compound, symmetry, system, theory, E_f [eV]
GeSi3O8, "P2/m, monoclinic", "V_Si^{×} center (site 2 of 2), 48 atoms per supercell, pure elements as reference", SevenNet-l3i5 (machine-learned potential), 13.89
NbAlPb2O6, "Pm, monoclinic", "Nb_Pb^{×} center, 30 atoms per supercell, pure elements as reference", r2SCAN, 0.48